Simulation summary

NbTcB2 [Amm2] / r²SCAN / density ρ: 8.36 g/cm³ / decomposition energy ΔE_d (compound minus competing phases): 51 meV atom⁻¹ / cohesive energy E_c: 6.84 eV atom⁻¹ / density of states at the Fermi energy: 0.45 per eV per atom
ZnGd2As2O [R-3m, no. 166] / LAK / density ρ: 7.07 g/cm³
SrPtSb [P-6m2] / r²SCAN / density ρ: 8.29 g/cm³ / decomposition energy ΔE_d (compound minus competing phases): 6 meV atom⁻¹ / cohesive energy E_c: 4.42 eV atom⁻¹ / density of states at the Fermi energy: 0.46 per eV per atom
Os3WB8 [P6_3/mmc, no. 194] / r²SCAN / density ρ: 12.82 g/cm³ / decomposition energy ΔE_d (compound minus competing phases): -5 meV atom⁻¹ / cohesive energy E_c: 7.10 eV atom⁻¹ / density of states at the Fermi energy: 0.15 per eV per atom
SnGaLaSrO6 [Pc, no. 7] / r²SCAN / density ρ: 6.76 g/cm³ / decomposition energy ΔE_d (compound minus competing phases): 24 meV atom⁻¹ / cohesive energy E_c: 5.59 eV atom⁻¹
Ga2Fe6GeAsTe6 [P3m1, no. 156] / r²SCAN / density ρ: 6.23 g/cm³ / decomposition energy ΔE_d (compound minus competing phases): 53 meV atom⁻¹ / cohesive energy E_c: 3.53 eV atom⁻¹ / density of states at the Fermi energy: 0.34 per eV per atom
CaLa2Th(BO3)4 [P-1] / r²SCAN / density ρ: 5.42 g/cm³ / decomposition energy ΔE_d (compound minus competing phases): 29 meV atom⁻¹ / cohesive energy E_c: 7.04 eV atom⁻¹
half-Heusler HfRhSb [F-43m] / r²SCAN / density ρ: 10.89 g/cm³ / decomposition energy ΔE_d (compound minus competing phases): -299 meV atom⁻¹ / cohesive energy E_c: 5.84 eV atom⁻¹